First-principles data

We ran PBEsol on Rb3KO2 (P-4m2) and found that its lowest optical phonon at the zone centre (negative if imaginary) is 25.73 cm⁻¹, its mean electronic relative permittivity is 3.497 and its long-wavelength refractive index (mean over directions) is 1.870.
When MgIn₂S₄ (P4̄2m) is calculated with PBEsol, the lowest optical phonon at the zone centre (negative if imaginary) is 67.39 cm⁻¹, the mean electronic relative permittivity is 5.598 and the long-wavelength refractive index (mean over directions) is 2.366.
When RbNaS (F4̄3m) is calculated with LDA, the lowest optical phonon at the zone centre (negative if imaginary) is 116.2 cm⁻¹.
When CaAgI₂Br (C2) is calculated with PBEsol, the lowest optical phonon at the zone centre (negative if imaginary) is 15.96 cm⁻¹, the mean electronic relative permittivity is 4.853 and the long-wavelength refractive index (mean over directions) is 2.203.
When Pt₂S₂ClF₃ (P1) is calculated with rVV10, the lowest optical phonon at the zone centre (negative if imaginary) is 71.72 cm⁻¹.
When B2 PdAl ([110]–[001] shear strain: +2.25%) is calculated with MEAM (force field), the lowest optical phonon at the zone centre (negative if imaginary) is 245.2 cm⁻¹.
When L12 PtNi₃ ((001) plane strained biaxially by +1%) is calculated with r2SCAN, the lowest optical phonon at the zone centre (negative if imaginary) is 145.7 cm⁻¹.
We ran PBEsol on Rh2PdZn3 (P4/mmm) (at 4 GPa) and found that its lowest optical phonon at the zone centre (negative if imaginary) is 112.8 cm⁻¹.